- MoSi2 (I4/mmm), cleavage through a sheet of W on Mo sites in the (001) plane, C11b, W areal density 2.44 atoms/nm², i.e. 1 per 4 primitive cells of the cleavage plane, no net charge, cleavage between layers separated by 1.33 Å, symmetric Si termination: RPBE on rescaled r2SCAN geometries (remark: not checked against measurements) change in relaxed ideal work of fracture per W atom (energy at the new surface minus that in the bulk, negative if embrittling) 0.13 eV, relative change in relaxed cleavage energy compared with the pristine crystal 1.2 %, relaxed W_sep (total for the two surfaces) 4.40 J m⁻²